Calculated properties

compound, symmetry, functional, surface energy σ [J/m^2]
La2FeO5(10-2) surface, P2_1/c, r2SCAN, 0.53